Compound  System  Functional  Remark  Result
reaction Rh(acac)(CO)2* → Rh(acac)(CO)* + CO* on Rh(111) precovered with 3.8 CO per nm²  1.57 nm² cell, acac: acetylacetonate  r²SCAN+rVV10//rev-vdW-DF2  the same calculation in rev-vdW-DF2 missed its lab check on clean surfaces' barriers; the slab's lower magnetic state isn't used  activation barrier from the adsorbed reactant 0.39 eV; energy of the transition state relative to the gas-phase reactant -3.81 eV; energy of the transition state less that on the clean surface, both relative to the gas -0.10 eV
(CH3)2NNH2* → CH3N(CH2)NH2* + H* on Mo(110) precovered with 3.6 PF3/nm²  cell cross-section 1.12 nm^2  RPBE//rev-vdW-DF2  -  activation barrier from the adsorbed reactant 0.70 eV; energy of the transition state less that on the clean surface, both relative to the gas 0.00 eV
elementary step CH<sub>3</sub>CH(CH<sub>3</sub>)OH* → CH<sub>3</sub>C(CH<sub>3</sub>)OH* + H* on the Ru(0001) surface precovered by 1.9 chd nm⁻²  1.59 nm² cell, chd: 1,3-cyclohexadiene  optB88-vdW//rev-vdW-DF2  the same calculation in rev-vdW-DF2 missed its lab check on clean surfaces' barriers  activation barrier from the adsorbed reactant 1.00 eV
C–H bond cleavage in chemisorbed CH, leaving C and H adatoms on Ir(100)  -  RPBE//rev-vdW-DF2  -  activation barrier from the adsorbed reactant 1.08 eV
the reaction Ti(Cp)* → Ti(cyclo[CCHCHCHCH])* + H* on Si/Ti-terminated Ti5Si3(0001)  -  optB88-vdW//rev-vdW-DF2  the same calculation in rev-vdW-DF2 missed its lab check  activation barrier from the adsorbed reactant 0.88 eV
reaction Al(Me-amd)Cl* → AlCl* + Me-amd* on Al-terminated Ni2Al3(10-11)  Me-amd: N,N'-dimethylacetamidinate  r²SCAN+rVV10//rev-vdW-DF2  the same calculation in rev-vdW-DF2 missed its lab check  activation barrier from the adsorbed reactant 0.87 eV
the reaction AlClF2* → AlF2* + Cl* on Al-terminated NiAl(100)  -  optB88-vdW//rev-vdW-DF2  the same calculation in rev-vdW-DF2 missed its lab check  activation barrier from the adsorbed reactant 0.28 eV; energy of the transition state relative to the gas-phase reactant -2.52 eV
dissociation of Al(CH<sub>3</sub>CH(CH<sub>2</sub>)CH<sub>3</sub>)(Me-amd)* into Al(Me-amd)* and CH<sub>3</sub>CH(CH<sub>2</sub>)CH<sub>3</sub>* on Al/Ru-terminated RuAl(110)  Me-amd: N,N'-dimethylacetamidinate  rev-vdW-DF2  this method missed its lab check  activation barrier from the adsorbed reactant 0.36 eV